Calculated properties

Compound	Symmetry	Method	B_0 [GPa]
Cd2V2O7	C2/m	DFT (PBEsol)	93
Ba2BiI	R-3m	DFT (PBEsol)	22
Pd3HfSe5	R3	MACE-MPA-0 (machine-learned potential)	71
CuZn2Ga	P63/mmc	PET-OMat-S (machine-learned potential)	78
CaInSeS	R3m	PET-MAD-S 1.6 (machine-learned potential)	48
K3H2F	I4/mmm	hybrid DFT (HSE06)	19
Ta2RhCu	P4/mmm	DFT (PBEsol)	223
Hf2NbC2N	I4mm	PET-OMAD-S (machine-learned potential)	251
Nb3VP4	P3m1	DFT (PBEsol)	186
ordered BaAl1.5Ga0.5O4	P1	DFT (PBEsol)	81
Zr4PdAu	I422	DFT (PBEsol)	136
ordered AlP0.5As0.5	Pmn21	DFT (PBEsol)	79
Ga4Al2N3As3	P-4m2	DFT (PBEsol)	108
Y2VFeO2Se4	C2/m	SevenNet-0 (machine-learned potential)	93
Ba5Sb4O15	P-3m1	DFT (PBEsol)	112
AlB2-type ScZn2	-	DFT (PBEsol)	87